{"compound": "Cd5SeTe4", "space_group": "R3m", "system": "-3% biaxial strain parallel to (0001), zero out-of-plane strain", "method": "r²SCAN", "min. optical phonon freq. at Γ (imag. as negative) [cm^-1]": 18.70}
{"compound": "Ti2AuB2", "space_group": "Cmmm", "method": "r²SCAN", "electron-phonon resistivity at 300 K [uOhm cm]": 17.8}
{"compound": "LaY4Ta2O12", "space_group": "Cm", "method": "r²SCAN", "D_calc [g/cm³]": 6.630, "average distance from each atom to its closest neighbor [Å]": 2.140, "a-axis lattice constant [Å]": 12.46, "cell parameter along the b axis [Å]": 5.914, "lattice constant c [Å]": 7.451, "β (conventional cell) [degrees]": 106.9}
{"compound": "YCuMnGe2", "space_group": "I-4m2", "system": "uniaxial [110] strain of -0.75%", "method": "r2SCAN+rVV10", "electronic DOS in a window of about ±0.2 eV centered on the Fermi energy [states/eV per atom]": 0.394, "spin polarisation of the electronic states near the Fermi level [%]": -36.83, "highest spin magnetic moment among all atomic sites [μ_B]": 3.615, "energy relative to the unstrained structure [meV per atom]": 0.430, "longitudinal stress in uniaxial tension (+) or compression (−) [GPa]": -1.057}